Compound	Space group	System	Theory	Remark	Principal ¹⁸³W hyperfine value (smallest in size) [MHz]	Principal ¹⁸³W hyperfine value (middle in size) [MHz]	Principal ¹⁸³W hyperfine value (largest in size) [MHz]
monoclinic HfO2	P21/c	interstitial W, charge -1, spin 1/2, about C1 symmetry, nucleus: W with 5 O at 2.11 to 2.28 Å and 2 Hf at 2.55 to 2.58 Å, part of the defect and with the most spin	HSE06	transition-metal guests' couplings missed their lab check; much of the isotropic part may be the PAW potential's error; the PAW potential made test molecules' isotropic parts too large; the orbital term is left out, and may be large; the isotropic part lacks core polarization; in a test radical the isotropic part was over 25% off the all-electron value	7.52	-30.9	-80.9